Cs6AtBr5 [C2/m] was studied in HSE06, where its computed bandgap equals 4.8 eV.
Within HSE06, barium strontium zinc nitride (BaSrZnN₂) [I4mm] is found to have a computed bandgap of 1.5 eV.
Mg3Rh2Pt [P-3m1] was studied in r²SCAN, where its computed bandgap equals 0.0 eV.
Within HSE06, potassium cerium actinium oxide (K₄CeAc₃O₈) [R-3m] is found to have a computed bandgap of 2.7 eV.
CsBr₂F [P4/mmm] was studied in r2SCAN+rVV10, where its computed bandgap equals 2.1 eV.
Within HSE06, zinc molybdate [C2/m] is found to have a computed bandgap of 4.9 eV. In the lab, ZnMoO4 (wolframite, P2/c) shows a band gap of 3.22 eV.
Within GW (G0W0@r2SCAN), KCa2(HPO4)(H2PO4)3·2H2O [P1] is found to have a computed bandgap of 9.0 eV.
Sc₆CSe₃S₂ [C2/m] was studied in r²SCAN, where its computed bandgap equals 0.0 eV.
Within r²SCAN, niobium tin telluride (Nb₆SnTe) [Pm-3] is found to have a computed bandgap of 0.0 eV.
ZrNi6Sn [P4/mmm] was studied in HSE06, where its computed bandgap equals 0.0 eV.
intermetallic Ni₄Pt [Imma] was studied in r²SCAN, where its computed bandgap equals 0.0 eV.
Within r²SCAN, intermetallic La₆Ir₂PtAu₃ [C2/m] is found to have a computed bandgap of 0.0 eV.
C₆H₁₂O₆ [P2₁] was studied in HSE06, where its computed bandgap equals 7.3 eV.
intermetallic HfZrPd₂Sn₂ [Pm] was studied in HSE06, where its computed bandgap equals 0.6 eV.
potassium lanthanum indium sulfide (K₃La₂InS₆) [C2/m] was studied in HSE06, where its computed bandgap equals 2.9 eV.
intermetallic SrMg₁₁Au [C2/m] was studied in r²SCAN, where its computed bandgap equals 0.0 eV.
Within HSE06, C₁₂H₁₀Cl₂N₂Zn [P-1] is found to have a computed bandgap of 2.8 eV.
Within HSE06, C14H9Cl2N3O3S [P-1] is found to have a computed bandgap of 2.5 eV.
manganese cobalt arsenide (MnCoAs₂) [Pnnm] was studied in r²SCAN, where its computed bandgap equals 0.0 eV.
Within HSE06, C₁₃H₁₉N₅O₃ [P-1] is found to have a computed bandgap of 4.7 eV.
Na2AgPbF8 [Cmmm] was studied in r²SCAN, where its computed bandgap equals 1.3 eV.
barium protactinium iridium sulfide (Ba₂PaIrS₆) [Fm-3m] was studied in HSE06, where its computed bandgap equals 2.2 eV.
AmSb₃O₉ [Cmcm] was studied in HSE06, where its computed bandgap equals 3.0 eV.
Within r²SCAN, Sc3Mn2PdGe3 [Amm2] is found to have a computed bandgap of 0.0 eV.